formula & symmetry & case & method & remark & hydrostatic strain-induced shift in formation energy for charge state q = +1 at ΔV/V = -1.5%, with E$_{F}$ at the valence band maximum [meV] & hydrostatic strain-induced shift in formation energy for charge state q = +1 at ΔV/V = +1.5%, with E$_{F}$ at the valence band maximum [meV] & formation energy at -2% (001) biaxial strain relative to the unstrained crystal, charge state +1, Fermi level at the valence band maximum [meV] & formation energy at +2% (001) biaxial strain relative to the unstrained crystal, charge state +1, Fermi level at the valence band maximum [meV] & strain-induced shift in formation energy for the lowest-energy defect orientation, uniaxial stress along [100], -1% strain, q = +1, E$_{F}$ = E$_{VBM}$ [meV] & strain-induced shift in formation energy for the lowest-energy defect orientation, uniaxial stress along [100], +1% strain, q = +1, E$_{F}$ = E$_{VBM}$ [meV] \\
\hline
4H-SiC & P63mc & C on Si's site next to N on C's site, in its lowest form at each charge & HSE06 & not checked against measurements & -193 & 185 & -281 & 351 & -98 & 40 \\